{"formula": "amorphous phase of In-Ga-Zn-O with 3:2:1 cation stoichiometry", "case": "Zn atom (bonded to 5 O; 3.76 Å from the defect) at an O vacancy holding one H (charge +1; as H on metal; the missing O was bonded to 1 In, 1 Ga and 2 Zn; nearest metals Ga at 1.9 Å, Zn at 2.3 Å, In at 2.5 Å, Zn at 2.6 Å and Ga at 3.2 Å)", "xc": "HSE06 on r2SCAN geometries", "remark": "such values missed their lab check; a learned potential made the glass; includes a lasting rearrangement of the glass", "quadrupole coupling C_Q of ⁶⁷Zn [MHz]": -8.5}
{"formula": "a parallel bilayer of GaS in AbbA AbbA stacking", "case": "at -2% biaxial strain, sites lettered from the bottom, anions in capitals", "xc": "rev-vdW-DF2", "remark": "not checked against measurements", "energy relative to AbbA BccB stacking [meV per unit cell]": 57.28, "interlayer spacing between the facing atomic planes [Å]": 3.726}